- SrPd2Si2 [I4/mmm, #139]: DFT (r2SCAN) energy relative to competing phases -12 meV per atom, DOS at the Fermi level 0.54 per eV per atom
- LiAgHgI4 [P222, #16]: DFT (r2SCAN) energy relative to competing phases 6 meV per atom
- HfTiMo [Imma]: DFT (r2SCAN) energy relative to competing phases 27 meV per atom, DOS at the Fermi level 1.33 per eV per atom
- TlZnMoO4(OH) [P2_1, #4]: r2SCAN+rVV10 energy relative to competing phases 41 meV per atom